DFT results

crystal & case & functional & remark & result \\
\hline
a-HfO₂ slab with 6.7 surface OH per nm² & tetraisopropoxohafnium adsorbed on a full inhibitor layer of bis(dimethylamino)dimethylsilane (bound by SiMe2(NMe2)2 + H* → SiC4H12N* + C2H7N; 1.7 per nm²), less one molecule per cell,, cell footprint 1.19 nm² & transition-state theory on optB88-vdW//r2SCAN+rVV10 & not checked against measurements; crowded by its periodic images; one patch of a glass that a learned potential made; with estimated vibrations & Arrhenius activation energy of molecular desorption (250 °C) 2.10 eV; log10 of the rate constant of molecular desorption in s⁻¹ (150 °C) -1.2; log10 of the rate constant of molecular desorption in s⁻¹ (250 °C) 3.6; log10 of the rate constant of molecular desorption in s⁻¹ (350 °C) 6.8 \\
NH-functionalized TiN(111) with all sites of the next N plane taken by NH & reaction Ru(dmbd)(CO)3 → Ru(dmbd)(CO)2* + CO (Ru(dmbd)(CO)3 = tricarbonyl(2,3-dimethylbutadiene)ruthenium), cell footprint 0.93 nm² & rev-vdW-DF2//r2SCAN+rVV10 & r2SCAN+rVV10 missed its lab check on barriers; the saddle may be that of another motion & activation barrier (from the adsorbed state) 1.60 eV; transition-state energy (relative to the separated reactants) 1.05 eV \\
clean tungsten (110) surface & reaction HfCl4 → HfCl3* + Cl* at a full inhibitor layer of butylsilane (bound by SiH3(nBu) → SiC4H11* + ½ H2; 4.7 per nm²), A = 1.48 nm², P = 10 Pa & transition-state theory on r2SCAN+rVV10 & not checked against measurements; from a constrained structure, not a true saddle; other bonds change too; the top may be a constrained point on the way into the layer; with estimated vibrations & Arrhenius activation energy of the reaction from the adsorbed state (250 °C) 1.38 eV; log10 of the prefactor of the reaction from the adsorbed state in s⁻¹ (250 °C) 11.6; log10 of the rate constant of the reaction from the adsorbed state in s⁻¹ (250 °C) -1.6; log10 of the reverse rate constant in s⁻¹ (250 °C) 4.6; log10 of the forward rate per site in s⁻¹, ignoring the reverse reaction (250 °C) -11.6 \\
clean copper (111) surface & reaction Ru(tmm)(CO)3 → Ru(tmm)(CO)2* + CO* (Ru(tmm)(CO)3 = tricarbonyl(trimethylenemethane)ruthenium) at a full inhibitor layer of pivalic acid (bound by tBuCOOH → C5H9O2* + ½ H2; 3.4 per nm²), less one molecule per cell,, A = 1.48 nm², P = 10 Pa & transition-state theory on r2SCAN+rVV10 & not checked against measurements; an unconfirmed saddle; the inhibitors move aside, over an unknown barrier; the product can fall back, so it assumes a further step that takes 1 s; with estimated vibrations & log10 of the net rate per site in s⁻¹, ignoring competing reactions (150 °C) 1.5 \\
clean ruthenium (101̄0) surface & MoCl5 adsorbed on a full inhibitor layer of aniline (bound by aniline → C6H6N* + ½ H2; 3.3 per nm²), less one molecule per cell,, cell footprint 0.92 nm² & transition-state theory on rev-vdW-DF2//r2SCAN+rVV10 & not checked against measurements; its electronic state is in doubt; r2SCAN+rVV10's magnetism here may be an artefact; with estimated vibrations & Arrhenius activation energy of molecular desorption (400 °C) 2.68 eV; log10 of the rate constant of molecular desorption in s⁻¹ (250 °C) -7.1; log10 of the rate constant of molecular desorption in s⁻¹ (400 °C) -1.3; log10 of the rate constant of molecular desorption in s⁻¹ (550 °C) 2.3 \\
a-SiO₂ slab with 4.1 surface OH per nm² & reaction O-[C3H9Si]* + AlH3(NMe3) → O-AlH2(NMe3)* + [C3H9Si]H (AlH3(NMe3) = trihydrido(trimethylamine)aluminium) at a full inhibitor layer of (dimethylamino)trimethylsilane (bound by SiMe3(NMe2) + H* → SiC3H9* + C2H7N; 2.8 per nm²), less one molecule per cell,, cell footprint 1.45 nm² & ωB97M-V//r2SCAN+rVV10 & not checked against measurements; from a constrained structure, not a true saddle; one patch of a glass that a learned potential made; the slab has a lower form & transition-state energy (relative to the separated reactants) 0.31 eV; activation barrier (from the adsorbed state) 0.99 eV \\